{"formula": "Si0.5Ge0.5(100)-(2×1):Cl surface with one Cl bonded to each dimer atom", "case": "one impact of a neutral 15 eV Ar atom, incident along the normal, on a line that passes 0.53 Å from Cl 2.0 Å above the top and 1.22 Å from Ge at the top, slab at 0 K", "xc": "r2SCAN molecular dynamics", "remark": "one trajectory, not a mean", "maximum depth d_max of Ar below the topmost host atom (negative above it) [Å]": -3.20, "projectile–Cl distance of closest approach [Å]": 1.77, "highest recoil energy among the slab's silicon atoms [eV]": 0.82, "highest recoil energy among the slab's germanium atoms [eV]": 8.91, "highest recoil energy among the slab's chlorine atoms [eV]": 4.37}
{"formula": "β-Si3N4(0001) with NH2 and NH coverages of 6.0 and 6.0 nm⁻²", "case": "band of the antisymmetric Mo-F stretch of F bonded to Mo (mixed with the torsion of NH2 bonded to Si; one mode per cell) at the reacting site after the step N-MoF5* + NH3 → N-MoF4(NH2)* + HF (earlier: MoF6 binds at N-H and loses F as HF; one surface proton had also moved), 1.5 nm² cell", "xc": "r2SCAN+rVV10", "remark": "the product may have lower forms; less sure, as it couples to atoms that were held", "relative contribution of the named vibration to the band [%]": 63}